When a C atom (bonded to 4 C) of intact adsorbed dicobalt hexacarbonyl tert-butylacetylene on clean C54-TiSi₂(001) slab (adsorbate coverage of 0.64 per nm²) is calculated with r²SCAN+rVV10 (remark: the thin slab distorts; the surface is metastable, as it has a lower form; partly dissociated, with a bond stretched by over 18%), the shortest bond length C-C is 1.51 Å, the longest bond length C-C is 1.54 Å and the height above the adsorbate-free surface's top heavy atom is 4.6 Å.